First-principles data

Crystal & Symmetry & Method & E_form [eV atom⁻¹] \\
\hline
MgBa2Ge2 & #127 & DFT-r2SCAN & -0.5 \\